Simulation summary

crystal & space group & case & functional & remark & surface energy [J/m²] \\
\hline
(111) Nb4Mo2AlBi surface & Pmmm & - & DFT-r2SCAN & - & 2.11 \\
Cr$_{4}$CoAlB$_{4}$(110) slab & Pmm2, #25 & - & DFT-r2SCAN & - & 2.71 \\
BaTi$_{2}$Sb$_{2}$(103) slab & I4/mmm, #139 & - & DFT-r2SCAN & - & 0.70 \\
nitrogen dioxide (NO$_{2}$) & P-1, #2 & (01-1) surface plane & r2SCAN+rVV10 & - & 0.19 \\
spinel FeV$_{2}$O$_{4}$(101) slab & - & - & r2SCAN+rVV10 & may be polar & 1.74 \\
Li2MnGe & I4/mmm & (103) surface & DFT-r2SCAN & - & 0.31 \\
Rb$_{3}$K(BF$_{4}$)$_{4}$(410) slab & P2$_{1}$/m, #11 & - & DFT-r2SCAN & - & 0.15 \\
Na$_{4}$SnTe$_{4}$(112) slab & P-42$_{1}$c, #114 & - & DFT-r2SCAN & - & 0.25 \\